First-principles data

## bixbyite In2O3, Ni dopant on an In site (Ni_{In}), charge -1, spin 1, on the In site with 6 O at a mean 2.18 Å, about S6 symmetry, nucleus: In with 6 O at 2.11 to 2.25 Å, 3.81 Å from the atom with the most spin, mean of 6 alike
hybrid DFT (HSE06) results
remark: the isotropic part lacks core polarization
isotropic ¹¹⁵In hyperfine coupling a: 5.59 MHz
axial ¹¹⁵In hyperfine coupling b (A∥ = a + 2b): 0.59 MHz